DFT results

[r²SCAN+D3(BJ)] C12H6Te6 (C2/c, monoclinic) (remark: doubtful): electron effective mass = 1.42 m₀
[HSE06+D3(BJ)] C4H6 (C2/m, monoclinic), biaxial ε_∥ = -2.25%, (001) plane: electron effective mass = 0.65 m₀
[DFT-r2SCAN] Tl2SnSeTe (P2_1/m, monoclinic): electron effective mass = 0.20 m₀
[rev-vdW-DF2] SnTeS4 (P-1, triclinic), biaxial ε_∥ = -1%, (100) plane: electron effective mass = 0.56 m₀